First-principles data

Y2O3 with an amorphous structure, one N2 molecule by PBE0-D3(BJ) on r2SCAN+rVV10 geometries (remark: not checked against measurements; a learned potential made the glass; in some cells the gas is partly an ion, which semilocal DFT favours, or a lower path may be missing, or counted from a lower form of the glass, or one of the path's saddles is unconfirmed, so the barrier may be too low) → energy barrier for diffusion along the easiest path through the glass (highest point minus lowest-energy site, median of 5 supercells) 2.67 eV
GeSe2 with an amorphous structure, one Kr atom by r2SCAN+rVV10 (remark: not checked against measurements; a learned potential made the glass; in some cells counted from a lower form of the glass, or one of the path's saddles is unconfirmed, so the barrier may be too low) → energy barrier for diffusion along the easiest path through the glass (highest point minus lowest-energy site, median of 5 supercells) 1.09 eV, diffusion barrier including zero-point energy, from the lowest-energy site to the top of the easiest path through the glass (median over 5 cells) 1.09 eV
a-SiCN:H with 21 at.% H (modeled as Si46N32C26H28), one NH3 molecule, at one cell's bottleneck, in a ring of 10 Si, 6 C and 4 N atoms, centred 1.79 Å from the nearest atom of the undisturbed glass, closest contact H to N 1.85 Å by r2SCAN on r2SCAN+rVV10 geometries (remark: not checked against measurements; the glass is a bond-switching model; for the intact gas, which may also react with the glass; counted from a lower form of the glass) → energy barrier for diffusion along the easiest path through the glass (highest point minus lowest-energy site) 2.22 eV
a-SiOₓ (x = 1.75, Si40O70 model), one He atom, at one cell's bottleneck, in a ring of 7 Si and 7 O atoms, centred 2.07 Å from the nearest atom of the undisturbed glass, closest contact He to O 2.28 Å by r2SCAN on r2SCAN+rVV10 geometries (remark: not checked against measurements; the glass is a bond-switching model; a structure isn't fully relaxed) → energy barrier for diffusion along the easiest path through the glass (highest point minus lowest-energy site) 0.42 eV
amorphous Al2SiO5, one Ne atom by PBE0-D3(BJ) on r2SCAN+rVV10 geometries (remark: not checked against measurements; a learned potential made the glass; in some cells counted from a lower form of the glass) → energy barrier for diffusion along the easiest path through the glass (highest point minus lowest-energy site, median of 5 supercells) 1.65 eV